{"formula": "glassy ZrSiO4", "case": "substitutional B impurity at the Si site, mean over sites", "xc": "DFT-r2SCAN", "remark": "the same calculation in HSE06 failed its lab check; a learned potential made the glass", "acceptor ionization energy (-/0) [eV]": 0.40}
{"formula": "glassy Si-La-O (cation ratio Si:La = 63:37)", "xc": "r2SCAN+rVV10", "remark": "a learned potential made the glass", "vibrational specific heat (harmonic, T = 100 K) [J/(g K)]": 0.206, "vibrational specific heat (harmonic, T = 150 K) [J/(g K)]": 0.299, "vibrational specific heat (harmonic, T = 200 K) [J/(g K)]": 0.373, "vibrational specific heat (harmonic, T = 250 K) [J/(g K)]": 0.432, "vibrational specific heat (harmonic, T = 300 K) [J/(g K)]": 0.480, "vibrational specific heat (harmonic, T = 400 K) [J/(g K)]": 0.549}
{"formula": "glassy Nb-Si-Zr-O (cation ratio Nb:Si:Zr = 61:26:13)", "xc": "DFT-r2SCAN", "remark": "a learned potential made the glass", "zero-frequency dielectric constant": 16.923}
{"formula": "glassy Zr-La-Ti-O (cation ratio Zr:La:Ti = 54:27:19)", "xc": "r2SCAN+rVV10", "remark": "a learned potential made the glass; this method failed its lab check; its conductivities tend to be low", "thermal conductivity at 600 K from Allen-Feldman theory [W m-1 K-1]": 1.01}